Computed values

## Li3TbBi2 (space group P-3m1), electrons
r²SCAN + SOC results
remark: The undoped crystal's own electrons and holes change the coefficient by 10 μV/K or more up to 10²¹ per cm³ at 300 K, up to 10²¹ at 600 K and up to 10²¹ at 900 K, and the second set's often at heavier doping and lower temperature too. Those values hang on the overlap, and on giving electrons and holes the same relaxation time. r2SCAN can close a real gap. In the DFT code and without spin-orbit coupling, HSE06 gives these bands a gap of 0.02 eV
Seebeck coefficient α for a doping density of 1e+18/cm³ at 300 K: -17 uV/K
Seebeck coefficient α for a doping density of 1e+19/cm³ at 300 K: -17 uV/K
Seebeck coefficient α for a doping density of 1e+20/cm³ at 300 K: -22 uV/K
Seebeck coefficient α for a doping density of 1e+21/cm³ at 300 K: -40 uV/K

## Y2ZrO5 (space group Pnma), holes
HSE06 + SOC results
Seebeck coefficient α for a doping density of 1e+18/cm³ at 300 K: 534 uV/K
Seebeck coefficient α for a doping density of 1e+19/cm³ at 300 K: 340 uV/K
Seebeck coefficient α for a doping density of 1e+20/cm³ at 300 K: 175 uV/K
Seebeck coefficient α for a doping density of 1e+21/cm³ at 300 K: 84 uV/K

## Zn2TaN3 (space group Cmc21), holes
r²SCAN + SOC results
Seebeck coefficient α for a doping density of 1e+18/cm³ at 300 K: 621 uV/K
Seebeck coefficient α for a doping density of 1e+19/cm³ at 300 K: 424 uV/K
Seebeck coefficient α for a doping density of 1e+20/cm³ at 300 K: 235 uV/K
Seebeck coefficient α for a doping density of 1e+21/cm³ at 300 K: 78 uV/K

## zinc-blende ZnS, positive charge carriers (holes)
r²SCAN + SOC results
Seebeck coefficient α for a doping density of 1e+18/cm³ at 300 K: 584 uV/K
Seebeck coefficient α for a doping density of 1e+19/cm³ at 300 K: 388 uV/K
Seebeck coefficient α for a doping density of 1e+20/cm³ at 300 K: 205 uV/K
Seebeck coefficient α for a doping density of 1e+21/cm³ at 300 K: 66 uV/K